Simulation summary

Within r2SCAN+rVV10, the band of the rock of CH3 bonded to C (mixed with the rock of CH3 bonded to N; the higher in wavenumber of 2 such; 2 modes per cell) at the reacting site before the step N-Hf(NH2)(NEtMe)2* + NH3 → N-Hf(NH2)2(NEtMe)* + HNEtMe (earlier: Hf(NEtMe)4 binds at N-H and loses NEtMe as HNEtMe, then NH3 replaces the grafted group's NEtMe with NH2, releasing HNEtMe) on (0001)-oriented β-Si₃N₄ with 6.0 NH₂ and 6.0 NH surface species per nm² (1.5 nm² cell) (remark: not checked against measurements) is found to have an IIR per cell (E ⊥ surface) of 0.7 km/mol.

Within HISS, H-decorated N_Si near the (001) Si–Si₃N₄ interface (4.3 Å into the Si from interface 1) (remark: one site in one model; the passivant doesn't stay bonded at the defect; not checked against measurements) is found to have an Eb(H) at constant q = 0 (vs. free H atom, Eb > 0 means bound) of 3.11 eV, a dissociation energy to release a free H atom with the Fermi level at midgap of Si (positive if bound) of 2.48 eV and a binding energy referenced to a single H atom in vacuum (n-type limit with EF at the Si CBM, positive for exothermic binding) of 2.89 eV.

Within optB88-vdW//rev-vdW-DF2, the decomposition of adsorbed Mo(NH₂)(CO)₅ to adsorbed Mo(NH₂)(CO)₄ and CO over the Mo/N-terminated (001) surface of β-Mo₂N (remark: this method puts whole depositions too far uphill; a ligand is bound by another atom than usual) is found to have a surface reaction energy ΔE, each adsorbate in its own cell of -1.69 eV.

Within B3LYP-D4/C-PCM, the aqueous cleavage of the Si-H bond of SiH(GeH3)2-H (a cluster model of SiGe) by HF2⁻ with NH4⁺ (3 further explicit waters, etchant at 1 mol/L, its parts already together, associative path) (remark: this method missed its lab check) is found to have an increase in Gibbs energy at 25 °C across the pair of points setting the barrier in ωB97M-V of 99.2 kJ/mol.

gaseous La(C13H28N3)3 (C13H28N3 has SMILES CC(C)N=C([N-]C(C)C)N(C(C)C)C(C)C) (from the crystal with space group P21/c, 4 formula units per primitive cell, hypothetical packing copied from the Ce analogue) was studied in rev-vdW-DF2, where its dipole moment magnitude equals 0.72 D and its La-N bond length (avg.) equals 2.528 Å.

Within HSE06 hybrid DFT, a pair made of a Nb dopant on a Hf site and an Al dopant on a Hf site in baddeleyite-type HfO₂ (charge -1, spin 1/2, about C1 symmetry, nucleus: O with 1 Nb at 2.02 Å and 2 Hf at 2.08 to 2.12 Å, 2.02 Å from the atom with the most spin) is found to have a smallest-magnitude principal value of the ¹⁷O hyperfine tensor of -3.72 MHz, an intermediate-magnitude principal value of the ¹⁷O hyperfine tensor of 6.26 MHz, a largest-magnitude principal value of the ¹⁷O hyperfine tensor of 8.81 MHz and a core contribution to the ¹⁷O Fermi contact term of 0.82 MHz.

A B atom (bonded to 3 O of the surface) of the adsorbed product of the step O-H* + (O)2BCl* → (O)3B* + HCl (earlier: BCl3 binds at O-H and loses Cl as HCl, then the grafted group loses Cl as HCl to another O-H) on hydroxylated (0001) surface of α-Al₂O₃ with a bridging OH density of 15.3 nm⁻² (coverage 0.73 per nm²) was studied in PBEsol ΔSCF on r2SCAN+rVV10 geometries (remark: its lab check passed, but had no case like this; the product may have lower forms), where its B 1s binding energy (referenced to the vacuum level of the adsorbate-free surface, calibrated to one measured line) equals 196.21 eV.

An O atom (bonded to 3 In; 2.85 Å from the defect) at an O vacancy (charge 0; the missing O was bonded to 2 In and 1 Ga; nearest metals Ga at 1.5 Å, In at 1.9 Å, In at 2.4 Å, In at 3.2 Å and Ga at 3.3 Å) in In-Ga-O in the amorphous phase (In:Ga at. ratio 2:1) was studied in HSE06 on r2SCAN geometries (remark: such values missed their lab check; a learned potential made the glass), where its ¹⁷O quadrupole coupling C_Q (eQV_zz/h) equals 4.96 MHz.

Within r2SCAN+rVV10 + harmonic transition-state theory on rescaled r2SCAN geometries and vibrations, H hopping between interstitial positions in Si₂W (I4/mmm) (no tunneling, in the fastest direction, within the (001) plane, under 1 bar of H2, as if the solution stayed dilute and no compound formed) (remark: not checked against measurements) is found to have a log10 permeability in atoms/(m·s) at 100 °C of -5.0, a log10 permeability in atoms/(m·s) at 400 °C of 5.9 and a log10 permeability in atoms/(m·s) at 800 °C of 10.9.

Within HSE06-D3(BJ)//r2SCAN+rVV10, the etch step *ZrF3 + HF(g) → *ZrF3-F + H (on 1 F) (HF splitting its H-F bond; once the site has reacted with 3 HF) on bare monoclinic ZrO2(001) (1.07 nm² cell) (remark: not checked against measurements; the surface is metastable, as it has a lower form) is found to have a ΔE‡ relative to the adsorbed reactants of 0.78 eV and a transition-state energy minus the sum of the isolated reactant energies of 0.14 eV.

A surface Ge atom (bonded to H and 2 Ge, and to O of the adsorbate; 0.1 Å above the adsorbate-free surface's top heavy atom; one of 2 alike) beside reacted O2 (inserted into a surface Ge-Ge bond) on Ge(100)-(2×1) with two H atoms per dimer, one at each end (coverage 0.78 per nm²) was studied in PBEsol ΔSCF on r2SCAN+rVV10 geometries (remark: a 3p hole stands in for the 3d one; other products may be lower), where its Ge 3d5/2 binding energy (referenced to the vacuum level of the adsorbate-free surface, calibrated to one measured line) equals 34.30 eV and its Ge 3d5/2 relative binding energy (substrate line set to zero) equals 0.60 eV.

Within rev-vdW-DF2//r2SCAN+rVV10, the reaction HCl(g) → Cl(surface) + 1/2 H2(g) on Cl-covered Rh(100) at a coverage of 20.9 Cl atoms/nm², starting from the clean surface (1.15 nm² cell) (remark: r2SCAN+rVV10 missed its lab check; a rebuilt layer, which a real surface needn't reach; r2SCAN+rVV10's magnetism here may be an artefact) is found to have a mean reaction energy between zero coverage and this coverage of -0.32 eV.

Within r2SCAN+rVV10, initially adsorbate-free anatase TiO₂(001) with 5.5 O per nm² swapped for S (1.28 nm² cell) (remark: from a provisional projection; the starting surface has a lower form) is found to have an ICOHP(S-Ti), mean for added S bonded to 2 Ti of -4.39 eV and a mean ICOBI per S–Ti bond, added S with 2 Ti neighbors of 1.03.

The reaction O-WF5* + MeOH → O-WF4(OMe)* + HF (co-reactant's ligand exchange; following O-H* + WF6 → O-WF5* + HF; the grafted W is bonded to one O of the surface) on α-cristobalite SiO2(101) with 4.9 single silanols per nm² (1.63 nm² cell) was studied in r2SCAN+rVV10 (remark: not checked against measurements), where its energy of adsorption of the unreacted species (exothermic taken as negative) equals -0.84 eV, its energy of the separated products relative to the separated reactants equals -0.23 eV, its energy of reaction with all products still adsorbed, relative to the isolated reactants equals -0.70 eV and its desorption energy E_des of the gaseous product equals 0.47 eV.

Within RPBE on rescaled rev-vdW-DF2 geometries, Nb_Si in Ti₅Si₃(0001) (Si/Ti-terminated, site depth 5.1 Å) (remark: the same calculation in rev-vdW-DF2 missed its lab check on pure metals) is found to have a ΔE_sub (Nb from Nb(s), Si to Si(s)) of 3.28 eV.

Within ωB97M-V/C-PCM//B3LYP-D4, the cleavage of the Ti–O bond by H₃PO₄ in water for the Ti(OH)₃-OTi(OH)₃ cluster model of TiO₂ (no further explicit waters, etchant at 1 mol/L, a path on which the metal first binds the new group) (remark: this method missed its lab check; includes the metal's uptake of water; the metal may hold too few waters; forms with a further bridge, which can be much lower, were left out) is found to have a Gibbs free energy change from the separated reactants to the product complex at 25 °C of 11.2 kJ/mol.